First-principles data

Formula & System & Theory & Remark & Lower limit of log10 of the uptake rate on Ru(0001) over that on SiO2 (400 °C) & Lower limit of log10 of the uptake rate on Ru(0001) over that on SiO2 (550 °C) & Upper limit of log10 of the uptake rate on Ru(0001) over that on SiO2 (400 °C) & Upper limit of log10 of the uptake rate on Ru(0001) over that on SiO2 (550 °C) \\
\hline
clean Ru(0001) vs. amorphous SiO2 with 4.1 OH/nm² & initial uptake of MoOF4 with no inhibitor, P_prec = 10 Pa & transition-state theory on optB88-vdW//r²SCAN+rVV10 (no better than guessing on published processes) & r2SCAN+rVV10 missed its lab check on sticking probabilities; first steps on ideal surfaces, not a film's selectivity; one patch of a glass that a learned potential made; the limits are for a further step that takes 1 s or no time; the slab has a lower form; this approach missed its lab check on selectivity; uptake on Ru(0001) may be too high & -1.4 & -3.3 & 0.8 & 1.5 \\